{"formula": "SiO2", "sg": "C2", "case": "neutral O vacancy (site 4 of 5), 24-atom cell, O-rich", "xc": "SevenNet-l3i5 (machine-learned potential)", "defect formation energy [eV]": 5.8}